Simulation summary

orthorhombic V₄C₃ (space group Cmmm) / DFT-r2SCAN / ρ(300 K) 29.9 μΩ·cm
rhombohedral ordered ScTe₀.₅S₀.₅ (space group R-3m) / DFT-r2SCAN / ρ(300 K) 70.0 μΩ·cm